Computed values

1. Y5Ru2O12 (C2/m), (11-2) surface: DFT-r2SCAN r2SCAN-calculated adsorption energy E_ads for H₂O -1.16 eV